crystal; symmetry; case; theory; remark; ionization energy [eV]
(100)-oriented GaNSr surface; P4/nmm; slab thickness = 5.7 Å; HSE06; doubtful: this k-mesh is coarse for a metal; 3.82